Simulation summary

Crystal; System; Theory; Remark; In 1s XPS binding energy shift (initial-state approximation) referenced to the mean of all In sites in the defect-free film [eV]; In 1s binding energy shift in the initial-state approximation, relative to the same atom without the defect [eV]
amorphous In-Zn oxide (In:Zn = 2:1); "In atom (bonded to 6 O; 3.02 Å from the defect) at interstitial H (charge +1; as a hydroxyl; nearest metals In at 2.6 Å, In at 2.7 Å, In at 2.8 Å, In at 2.9 Å and In at 3.0 Å)"; r2SCAN; "not checked against measurements; a learned potential made the glass; without the cell's charged background, about 0.2 eV higher per unit of positive charge; with the core hole its sign may differ"; -0.03; 0.14
amorphous oxide with a metal composition of In:Ga:Zn = 2:1:2; "In atom (bonded to 5 O; 3.99 Å from the defect) at interstitial H (charge +1; as a hydroxyl; nearest metals Zn at 2.5 Å, In at 2.6 Å, In at 2.7 Å, Zn at 2.9 Å and In at 3.1 Å)"; r2SCAN; "not checked against measurements; a learned potential made the glass; without the cell's charged background, about 0.2 eV higher per unit of positive charge; with the core hole its sign may differ"; 0.19; -0.08
amorphous In-Ga oxide (In:Ga = 2:1); "In atom (bonded to 6 O; to 5 O without the defect; 2.65 Å from the defect) at interstitial H (charge -1; as a hydroxyl; nearest metals In at 2.5 Å, Ga at 2.6 Å, In at 2.6 Å, In at 2.7 Å and In at 3.3 Å)"; r2SCAN; "not checked against measurements; a learned potential made the glass; metals trap two of the electrons, and in HSE06 such forms are almost never as stable as charge +1; without the cell's charged background, about 0.2 eV higher per unit of positive charge; with the core hole its sign may differ"; -0.17; -0.33
amorphous In-Zn oxide (In:Zn = 1:3); "In atom (bonded to 6 O; 2.95 Å from the defect) at interstitial H (charge +1; as a hydroxyl; nearest metals Zn at 2.4 Å, Zn at 2.4 Å, Zn at 2.6 Å, In at 2.6 Å and In at 2.9 Å)"; r2SCAN; "not checked against measurements; a learned potential made the glass; without the cell's charged background, about 0.2 eV higher per unit of positive charge; with the core hole its sign may differ"; 0.51; 0.35
amorphous oxide with a metal composition of In:Ga:Zn = 5:1:6; "In atom (bonded to 4 O and 1 H; to 6 O without the defect; 2.05 Å from the defect) at an O vacancy holding one H (charge -1; as H on metal; the missing O was bonded to 4 In; nearest metals In at 1.5 Å, In at 2.1 Å, In at 2.2 Å, In at 2.5 Å and Zn at 3.7 Å)"; r2SCAN; "not checked against measurements; a learned potential made the glass; it may ionize in a larger cell; metals trap two of the electrons, and in HSE06 such forms are almost never as stable as charge +1; without the cell's charged background, about 0.2 eV higher per unit of positive charge; with the core hole its sign may differ"; 0.64; 0.19
amorphous-phase In2O3; "In atom (bonded to 6 O; 3.84 Å from the defect) at interstitial H (charge -1; as a hydroxyl; nearest metals In at 2.6 Å, In at 2.7 Å, In at 2.8 Å, In at 3.5 Å and In at 3.6 Å)"; r2SCAN; "not checked against measurements; a learned potential made the glass; the structure isn't a minimum in HSE06; it may ionize in a larger cell; metals trap two of the electrons, and in HSE06 such forms are almost never as stable as charge +1; includes a lasting rearrangement of the glass; without the cell's charged background, about 0.2 eV higher per unit of positive charge; with the core hole its sign may differ"; -0.49; 0.07
amorphous In-Zn mixed oxide with a molar In-to-Zn ratio of 5:1; "In atom (with a share of the trapped electrons; neighbours O at 2.13, 2.13, 2.23 and 2.33 Å; nearest metal In at 2.85 Å; 3.5 Å from the defect) at interstitial H (charge -1; as a hydroxyl; nearest metals Zn at 2.5 Å, In at 2.6 Å, In at 2.9 Å, In at 2.9 Å and In at 3.0 Å)"; r2SCAN; "not checked against measurements; a learned potential made the glass; it may ionize in a larger cell; metals trap two of the electrons, and in HSE06 such forms are almost never as stable as charge +1; without the cell's charged background, about 0.2 eV higher per unit of positive charge; with the core hole its sign may differ"; 0.45; 0.20
amorphous In-Ga-Zn oxide (In:Ga:Zn = 2:3:1); "In atom (bonded to 5 O; 3.41 Å from the defect) at an O vacancy holding one H (charge +1; as H on metal; the missing O was bonded to 2 In and 2 Ga; nearest metals Ga at 1.9 Å, Ga at 2.4 Å, In at 2.4 Å, In at 2.8 Å and In at 3.4 Å)"; r2SCAN; "not checked against measurements; a learned potential made the glass; without the cell's charged background, about 0.2 eV higher per unit of positive charge; with the core hole its sign may differ"; -0.34; -0.01
amorphous oxide with a metal composition of In:Ga:Zn = 3:1:1; "In atom (bonded to 6 O; 3.46 Å from the defect) at interstitial H (charge -1; as a hydroxyl; nearest metals Zn at 2.4 Å, Zn at 2.7 Å, In at 2.7 Å, In at 2.9 Å and In at 2.9 Å)"; r2SCAN; "not checked against measurements; a learned potential made the glass; metals trap two of the electrons, and in HSE06 such forms are almost never as stable as charge +1; includes a lasting rearrangement of the glass; without the cell's charged background, about 0.2 eV higher per unit of positive charge; with the core hole its sign may differ"; 0.20; 0.14
amorphous In-Ga mixed oxide with a molar In-to-Ga ratio of 1:5; "In atom (neighbours O at 2.08, 2.12, 2.13, 2.17, 2.23 and 2.35 Å; nearest metal Ga at 2.90 Å; 2.51 Å from the defect) at interstitial H (charge +1; as a hydroxyl; nearest metals Ga at 2.4 Å, Ga at 2.5 Å, In at 2.5 Å, Ga at 2.7 Å and Ga at 3.3 Å)"; r2SCAN; "not checked against measurements; a learned potential made the glass; without the cell's charged background, about 0.2 eV higher per unit of positive charge; with the core hole its sign may differ"; -0.11; 0.28
amorphous-phase InGaZnO4; "In atom (bonded to 5 O; 3.20 Å from the defect) at an O vacancy holding one H (charge -1; as H on metal; the missing O was bonded to 3 In; nearest metals In at 1.7 Å, In at 1.8 Å, In at 2.2 Å, Zn at 3.1 Å and In at 3.2 Å)"; r2SCAN; "not checked against measurements; a learned potential made the glass; it may ionize in a larger cell; metals trap two of the electrons, and in HSE06 such forms are almost never as stable as charge +1; without the cell's charged background, about 0.2 eV higher per unit of positive charge; with the core hole its sign may differ"; -0.23; -0.06
amorphous In-Ga-Zn oxide (In:Ga:Zn = 4:1:1); "In atom (bonded to 6 O; 3.82 Å from the defect) at an O vacancy holding one H (charge -1; as H on metal; the missing O was bonded to 4 In; nearest metals In at 1.6 Å, In at 2.0 Å, In at 2.3 Å, In at 2.7 Å and In at 3.8 Å)"; r2SCAN; "not checked against measurements; a learned potential made the glass; it may ionize in a larger cell; metals trap two of the electrons, and in HSE06 such forms are almost never as stable as charge +1; without the cell's charged background, about 0.2 eV higher per unit of positive charge; with the core hole its sign may differ"; -0.27; -0.03
amorphous oxide with a metal composition of In:Ga:Zn = 1:1:2; "In atom (with a share of the trapped electrons; neighbours O at 2.11, 2.12 and 2.39 Å; nearest metal Zn at 2.68 Å; 1.38 Å from the defect) at an O vacancy with one H 4.8 Å away (charge -1; as H on metal; the missing O was bonded to 1 In and 2 Zn; the metals nearest to the vacant site are In at 1.4 Å, Zn at 2.0 Å, Zn at 2.5 Å, Zn at 3.1 Å and Zn at 3.3 Å)"; r2SCAN; "not checked against measurements; a learned potential made the glass; metals trap two of the electrons, and in HSE06 such forms are almost never as stable as charge +1; without the cell's charged background, about 0.2 eV higher per unit of positive charge; with the core hole its sign may differ"; 0.06; -0.03
amorphous In-Ga mixed oxide with a molar In-to-Ga ratio of 1:2; "In atom (neighbours O at 2.04, 2.15, 2.17, 2.31 and 2.34 Å; nearest metal Ga at 3.39 Å; 1.57 Å from the defect) at an O vacancy (charge +2; the missing O was bonded to 2 In and 1 Ga; nearest metals In at 1.6 Å, Ga at 2.6 Å, In at 2.6 Å, Ga at 3.1 Å and Ga at 3.6 Å)"; r2SCAN; "not checked against measurements; a learned potential made the glass; includes a lasting rearrangement of the glass; without the cell's charged background, about 0.2 eV higher per unit of positive charge; with the core hole its sign may differ"; 0.73; 0.60
amorphous In-Zn mixed oxide with a molar In-to-Zn ratio of 1:1; "In atom (bonded to 6 O; 3.57 Å from the defect) at interstitial H (charge -1; as a hydroxyl; nearest metals In at 2.6 Å, Zn at 2.6 Å, In at 2.6 Å, In at 2.9 Å and Zn at 2.9 Å)"; r2SCAN; "not checked against measurements; a learned potential made the glass; metals trap two of the electrons, and in HSE06 such forms are almost never as stable as charge +1; includes a lasting rearrangement of the glass; without the cell's charged background, about 0.2 eV higher per unit of positive charge; with the core hole its sign may differ"; -0.14; 0.07
amorphous In-Ga oxide (In:Ga = 3:1); "In atom (bonded to 6 O; 2.91 Å from the defect) at interstitial H (charge -1; as a hydroxyl; nearest metals Ga at 2.3 Å, In at 2.7 Å, In at 2.8 Å, In at 2.9 Å and In at 3.1 Å)"; r2SCAN; "not checked against measurements; a learned potential made the glass; metals trap two of the electrons, and in HSE06 such forms are almost never as stable as charge +1; includes a lasting rearrangement of the glass; without the cell's charged background, about 0.2 eV higher per unit of positive charge; with the core hole its sign may differ"; 0.10; -0.18
amorphous oxide with a metal composition of In:Ga:Zn = 1:4:1; "In atom (bonded to 6 O; 2.58 Å from the defect) at an O vacancy holding two H (charge +2; as one H on metal and a hydroxyl; the missing O was bonded to 3 Ga; nearest metals Ga at 1.5 Å, Zn at 2.9 Å, Ga at 3.0 Å, Ga at 3.0 Å and Ga at 3.0 Å)"; r2SCAN; "not checked against measurements; a learned potential made the glass; includes a lasting rearrangement of the glass; without the cell's charged background, about 0.2 eV higher per unit of positive charge; with the core hole its sign may differ"; -0.26; -0.05
amorphous In-Zn mixed oxide with a molar In-to-Zn ratio of 1:2; "In atom (bonded to 5 O; 3.28 Å from the defect) at an O vacancy holding two H (charge 0; as two H on metals; the missing O was bonded to 2 In and 2 Zn; nearest metals In at 2.1 Å, Zn at 2.2 Å, Zn at 2.4 Å, In at 2.8 Å and Zn at 3.0 Å)"; r2SCAN; "not checked against measurements; a learned potential made the glass; includes a lasting rearrangement of the glass; with the core hole its sign may differ"; 0.01; 0.01
amorphous oxide with a metal composition of In:Ga:Zn = 3:2:1; "In atom (bonded to 6 O; 2.09 Å from the defect) at an O vacancy (charge +2; the missing O was bonded to 1 In and 2 Ga; nearest metals Ga at 1.9 Å, Ga at 2.1 Å, In at 2.1 Å, In at 3.3 Å and Ga at 3.5 Å)"; r2SCAN; "not checked against measurements; a learned potential made the glass; includes a lasting rearrangement of the glass; without the cell's charged background, about 0.2 eV higher per unit of positive charge; with the core hole its sign may differ"; 0.85; 0.45
amorphous oxide with a metal composition of In:Ga:Zn = 2:1:3; "In atom (bonded to 5 O and 1 H; to 5 O without the defect; 2.20 Å from the defect) at an O vacancy with one H 3.6 Å away (charge -1; as H on metal; the missing O was bonded to 1 In, 2 Ga and 1 Zn; the metals nearest to the vacant site are Ga at 1.3 Å, In at 1.7 Å, Zn at 2.7 Å, Ga at 3.1 Å and Zn at 3.3 Å)"; r2SCAN; "not checked against measurements; a learned potential made the glass; metals trap two of the electrons, and in HSE06 such forms are almost never as stable as charge +1; without the cell's charged background, about 0.2 eV higher per unit of positive charge; with the core hole its sign may differ"; 0.10; -0.06
amorphous oxide with a metal composition of In:Ga:Zn = 1:3:6; "In atom (bonded to 5 O; 3.66 Å from the defect) at an O vacancy with one H 2.9 Å away (charge -1; as H on metal; the missing O was bonded to 1 Ga and 3 Zn; the metals nearest to the vacant site are Zn at 1.7 Å, Ga at 1.7 Å, Zn at 1.7 Å, Zn at 2.6 Å and Zn at 2.9 Å)"; r2SCAN; "not checked against measurements; a learned potential made the glass; metals trap two of the electrons, and in HSE06 such forms are almost never as stable as charge +1; without the cell's charged background, about 0.2 eV higher per unit of positive charge; with the core hole its sign may differ"; 0.30; -0.07
amorphous oxide with a metal composition of In:Ga:Zn = 5:1:3; "In atom (bonded to 5 O; 2.70 Å from the defect) at an O vacancy holding two H (charge +2; as one H on metal and a hydroxyl; the missing O was bonded to 2 In and 2 Zn; nearest metals In at 1.9 Å, Zn at 2.1 Å, Zn at 2.2 Å, In at 2.6 Å and Zn at 3.7 Å)"; r2SCAN; "not checked against measurements; a learned potential made the glass; without the cell's charged background, about 0.2 eV higher per unit of positive charge; with the core hole its sign may differ"; 0.03; 0.20
amorphous oxide with a metal composition of In:Ga:Zn = 10:1:1; "In atom (bonded to 5 O; 3.73 Å from the defect) at interstitial H (charge +1; as a hydroxyl; nearest metals In at 2.5 Å, In at 2.6 Å, In at 2.6 Å, In at 2.7 Å and In at 3.2 Å)"; r2SCAN; "not checked against measurements; a learned potential made the glass; without the cell's charged background, about 0.2 eV higher per unit of positive charge; with the core hole its sign may differ"; 0.66; 0.00
amorphous In-Ga oxide (In:Ga = 1:1); "In atom (bonded to 6 O; 3.00 Å from the defect) at an O vacancy holding one H (charge -1; as H on metal; the missing O was bonded to 1 In and 2 Ga; nearest metals Ga at 1.6 Å, Ga at 1.6 Å, In at 2.3 Å, In at 3.4 Å and Ga at 3.6 Å)"; r2SCAN; "not checked against measurements; a learned potential made the glass; metals trap two of the electrons, and in HSE06 such forms are almost never as stable as charge +1; without the cell's charged background, about 0.2 eV higher per unit of positive charge; with the core hole its sign may differ"; -0.38; -0.07
amorphous oxide with a metal composition of In:Ga:Zn = 3:1:2; "In atom (bonded to 6 O; to 5 O without the defect; 3.99 Å from the defect) at an O vacancy holding two H (charge 0; as two H on metals; the missing O was bonded to 4 In; nearest metals In at 2.1 Å, In at 2.2 Å, In at 2.5 Å, In at 2.5 Å and Ga at 3.6 Å)"; r2SCAN; "not checked against measurements; a learned potential made the glass; with the core hole its sign may differ"; 0.14; -0.06